DFT results

Task: estimate the DFT-r2SCAN result for NaGd4S5 [R-3m].
Answer: incompressibility 68 GPa

Task: estimate the DFT-r2SCAN result for Sc2Sn5 [Pmmn].
Answer: incompressibility 67 GPa

Q: What does DFT-r2SCAN give for Sc4ZnS2 [Cmcm]?
A: The incompressibility is 88 GPa.

Task: estimate the DFT-r2SCAN result for Sc6Mg2N [Fm-3m].
Answer: incompressibility 65 GPa

Task: estimate the DFT-r2SCAN result for Ba2Pt [R-3m].
Answer: incompressibility 15 GPa

Task: estimate the DFT-r2SCAN result for Au2GeP2 [C2/m].
Answer: incompressibility 93 GPa

Task: estimate the DFT-r2SCAN result for NiVF6 [R-3].
Answer: incompressibility 34 GPa

Task: estimate the r2SCAN+U result for Ba2Co(SO3)3 [P-1].
Answer: incompressibility 41 GPa

Q: What does DFT-r2SCAN give for Zr2SnSi3 [C2221]?
A: The incompressibility is 121 GPa.

Task: estimate the r2SCAN+U result for CaVP2O7 [P-1].
Answer: incompressibility 80 GPa

Q: What does DFT (LDA) give for Heusler Pd2HfIn?
A: The incompressibility is 178 GPa.

Q: What does r2SCAN+U give for TlCuF6 [R-3]?
A: The incompressibility is 39 GPa.